r2SCAN+D3 predicts that amorphous Ge30Te70 (remark: a learned potential made the glass) has a ΔE_form of 0.059 eV atom⁻¹.
HSE06 predicts that a Pt-for-Si substitution in amorphous Si3N4 (remark: this method failed its lab check in oxides; a learned potential made the glass) has a σ of ε(0/-1) − E_VBM over sites of 0.53 eV, a σ of ε(-1/-2) − E_VBM over sites of 0.46 eV and a σ of ε(-2/-3) − E_VBM over sites of 0.45 eV.
r2SCAN+rVV10 predicts that amorphous Y0.39Ta0.36Ti0.25Ox (remark: a learned potential made the glass; this method failed its lab check; its conductivities tend to be low) has a thermal conductivity at 600 K from Allen-Feldman theory of 0.974 W/mK.
r2SCAN+rVV10 predicts that amorphous Si-Zr-O-N (cation ratio Si:Zr = 88:12, N/(N+O) = 0.72) (remark: a learned potential made the glass) has a κ_min (Cahill-Pohl, 300 K) of 1.4 W/mK, a Cahill–Pohl κ_min in the high-temperature limit of 1.9 W/mK, a longitudinal speed of sound of 8.38 km s⁻¹ and a shear sound velocity of 4.75 km s⁻¹.
r2SCAN gives amorphous Zr–Ti–B (77 at.% Zr, 16 at.% Ti and 7 at.% B) (remark: a learned potential made the glass; some cells are partly ordered; this method failed its lab check) a total thermal conductivity k (600 K) of 10.1 W/mK.
r2SCAN+rVV10 predicts that amorphous Ge30Nb26Ta24Hf20 oxide (remark: a learned potential made the glass) has a mean Born effective charge (BEC) on germanium atoms of 3.85 e, a mean Born effective charge (BEC) on hafnium atoms of 5.13 e, a mean Born effective charge (BEC) on niobium atoms of 5.77 e, a mean Born effective charge (BEC) on oxygen atoms of -2.27 e and a mean Born effective charge (BEC) on tantalum atoms of 5.78 e.
r2SCAN+rVV10 predicts that amorphous Zr0.6La0.4Ox (remark: a learned potential made the glass) has a κ_min (Cahill-Pohl, 300 K) of 0.88 W/mK, a Cahill–Pohl κ_min in the high-temperature limit of 0.98 W/mK, a longitudinal speed of sound of 5.15 km s⁻¹ and a shear sound velocity of 2.63 km s⁻¹.
r2SCAN+rVV10 predicts that amorphous In0.51Si0.27Ge0.22Ox (remark: a learned potential made the glass; this method failed its lab check; its conductivities tend to be low) has a thermal conductivity at 100 K from Allen-Feldman theory of 0.374 W/mK, a thermal conductivity at 150 K from Allen-Feldman theory of 0.481 W/mK, a thermal conductivity at 200 K from Allen-Feldman theory of 0.550 W/mK, a thermal conductivity at 250 K from Allen-Feldman theory of 0.598 W/mK, a thermal conductivity at 400 K from Allen-Feldman theory of 0.675 W/mK and a thermal conductivity at 500 K from Allen-Feldman theory of 0.700 W/mK.
r2SCAN+rVV10 gives amorphous germanium-selenium (33.3 at.% Ge and 66.7 at.% Se) (remark: a learned potential made the glass; this method failed its lab check; its conductivities tend to be low) an Allen-Feldman thermal conductivity at 300 K of 0.155 W/mK and a thermal diffusivity D at T = 300 K of 0.123 mm²/s.
r2SCAN predicts that amorphous Fe–Hf–B (67 at.% Fe, 8 at.% Hf and 25 at.% B) (remark: a learned potential made the glass; this method failed its lab check) has a lattice thermal conductivity κ_L at 300 K of 0.71 W/mK.
r2SCAN+rVV10 predicts that amorphous Sn50In30Ge20 oxide (remark: a learned potential made the glass) has a mean Born effective charge (BEC) on germanium atoms of 3.58 e, a mean Born effective charge (BEC) on indium atoms of 3.40 e, a mean Born effective charge (BEC) on oxygen atoms of -2.03 e and a mean Born effective charge (BEC) on tin atoms of 4.07 e.
r2SCAN+rVV10 predicts that amorphous Si-Ca-O-N (cation ratio Si:Ca = 68:32, N/(N+O) = 0.58) (remark: a learned potential made the glass) has a κ_min (Cahill-Pohl, 300 K) of 1.3 W/mK, a Cahill–Pohl κ_min in the high-temperature limit of 1.7 W/mK, a longitudinal speed of sound of 7.60 km s⁻¹ and a shear sound velocity of 4.27 km s⁻¹.